Computed values

Formula; Symmetry; System; Theory; Calculated minimum vertical band gap [eV]
α-AgAlO₂; -; at 12 GPa; LC-ωPBE; 9.020
Al₃PO₇; R3m, #160; -; DD-RSH-CAM; 10.02